Computed values

At the r²SCAN level, Cu$_5$Ni$_6$Ta (P2/m) shows a density of electronic states g(E) within roughly 0.4 eV on either side of the Fermi level of 0.607 states/eV per atom.
At the SOGGA level, AsTiV (P4/nmm) (remark: doubtful: it includes the strain energy of another functional's geometry) shows an E$_{form}$ of -0.84 eV per atom.